Simulation summary

| compound | space group | method | result |
|---|---|---|---|
| WTiZn$_{2}$O$_{6}$ | R3, rhombohedral | r2SCAN+U | DOS effective mass m$_{d}$* of the conduction band 3.3 mₑ; N$_{c}$ at 300 K 1.5e+20 per cm³; splitting between the lowest CB and the next like-spin CB 0.26 eV; hole effective mass 2.5 mₑ; valence band DOS mass 5.2 mₑ; effective density of states at the valence band edge at 300 K 2.9e+20 per cm³ |
| Mo$_{2}$ZnBaO$_{8}$ | P-3m1, trigonal | r²SCAN | G 21.4 GPa; Young's modulus 57.7 GPa; negative ratio of transverse to axial strain 0.35; ρ 4.29 g cm⁻³; modulus of hydrostatic compression 62.6 GPa; universal anisotropy factor A$_{U}$ 0.44 |
| TiCs$_{2}$F$_{5}$ | Pmmm, orthorhombic | r2SCAN+U | mean Cs Bader volume 34.8 Å3; mean Ti Bader volume 7.9 Å3; mean F Bader volume 16.0 Å3 |
| Ba2InO | Cmcm | r2SCAN+rVV10 | plasma energy 2.52 eV; rms Fermi velocity ⟨v_F²⟩^(1/2) 4.69 ×10⁵ m/s; ρλ 41.4 ×10⁻¹⁶ Ω m²; lowest Drude plasma frequency 0.85 eV; maximum Drude plasma frequency 4.01 eV; product of resistivity and electron mean free path along the most favourable axis 17.9 ×10⁻¹⁶ Ω m² |